First-principles data

Formula; System; Theory; Remark; E_B(O 1s) (adsorbate-free surface E_vac = 0, calibrated to one experimental line) [eV]; O 1s chemical shift referenced to the substrate's own O 1s line [eV]
OH-terminated amorphous SiO2 (4.1 OH nm⁻²); "O atom (in a molecule with no bond to the surface; bonded to H and C; donating an H bond to O) of intact adsorbed CF3COOH, 0.69 nm⁻² coverage"; HSE06 ΔSCF on r2SCAN+rVV10 geometries; "its lab check passed, but had no case like this; one small patch, and a learned potential made the glass; the surface is metastable, as it has a lower form"; 540.13; 1.96
hydroxyl-covered monoclinic HfO2(-111) with OH densities of 2.3 nm⁻² (terminal) and 2.3 nm⁻² (bridging); "surface O atom (bonded to 2 H and Hf; donating an H bond to O; 0.4 Å above the adsorbate-free surface's top heavy atom) beside reacted BuPO3H2 (split into C4H10O3P (on Hf) and H (on O)), 0.76 nm⁻² coverage"; HSE06 ΔSCF on r2SCAN+rVV10 geometries; "its lab check passed, but had no case like this; other products may be lower"; 538.55; 3.35
hydroxylated α-Al2O3(0001) (15.3 bridging OH/nm²); "surface O atom (bonded to H and 2 Al, and to Ta of the adsorbate; donating 2 H bonds to O; level with the adsorbate-free surface's top heavy atom; O-Al 1.92 to 2.00 Å, O-adsorbate Ta 2.21 Å) beside the adsorbed product of the step O-H* + TaCl5 → O-TaCl4* + HCl, 0.73 nm⁻² coverage"; PBEsol ΔSCF on r2SCAN+rVV10 geometries; "its lab check passed, but had no case like this; the product may have lower forms"; 536.28; 1.94